AlH3(N(CH3)3)(a) → AlH2(N(CH3)3)(a) + H(a) over Mo (110) at a F precoverage of 10.7 per nm², lateral cell area: 1.12 nm²
functional: rev-vdW-DF2
remark: the layer has a lower arrangement that the search missed; the layer rearranges into a higher form than its reference, and a lower one may exist
Al-H distance in the transition state (breaking bond): 2.35 Å
magnitude of the transition state's imaginary frequency (rigid slab): 285 cm-1
net Bader charge on the adsorbate in the transition state: 0.30 e
zero-point correction to the forward barrier: -0.05 eV

surface reaction AlH(CH3)2(ads) → Al(CH3)2(ads) + H(ads) on RhAl(110) (Al/Rh termination, Al precoverage 15.8 nm⁻²), lateral cell area: 1.01 nm²
functional: rev-vdW-DF2
remark: the surface itself rearranges
Al-H distance in the transition state (breaking bond): 2.94 Å
magnitude of the transition state's imaginary frequency (rigid slab): 38 cm-1
zero-point correction to the forward barrier: -0.05 eV

reaction AlH* → Al* + H* on Al-terminated D023-ZrAl3(110)
functional: rev-vdW-DF2
Al-H distance in the transition state (breaking bond): 2.44 Å
magnitude of the transition state's imaginary frequency (rigid slab): 234 cm-1
net Bader charge on the adsorbate in the transition state: -0.59 e
zero-point correction to the forward barrier: -0.03 eV

reaction AlH3(N(CH3)3)* → AlH2(N(CH3)3)* + H* on Al/Co-terminated CoAl(110) precovered with 6.6 Cl per nm², lateral cell area: 0.91 nm²
functional: rev-vdW-DF2
remark: the layer rearranges into a higher form than its reference, and a lower one may exist
Al-H distance in the transition state (breaking bond): 2.28 Å
magnitude of the transition state's imaginary frequency (rigid slab): 638 cm-1
net Bader charge on the adsorbate in the transition state: 0.55 e
zero-point correction to the forward barrier: -0.08 eV